Calculated properties

At the r²SCAN level, orthorhombic CdIrSn2 (No. 63) shows a formation energy of -0.17 eV atom⁻¹.
According to HSE06, trigonal As2AuCdLa (No. 156) has a formation energy of -0.84 eV atom⁻¹.